{"compound": "tetragonal Ga1 Y2", "space_group": "I4/mcm", "method": "r2SCAN+rVV10+SOC", "formation enthalpy [eV per atom]": -0.5}
{"compound": "In2Ga2SSe3", "space_group": "Cm", "method": "r2SCAN+D3(BJ)-ATM+SOC", "formation enthalpy [eV per atom]": -0.7}
{"compound": "orthorhombic Cd3 Se2 Te2 Zn1", "space_group": "Amm2", "method": "r2SCAN", "formation enthalpy [eV per atom]": -0.6}
{"compound": "CaAl2C2", "space_group": "P-3m1", "method": "r2SCAN", "formation enthalpy [eV per atom]": -0.4}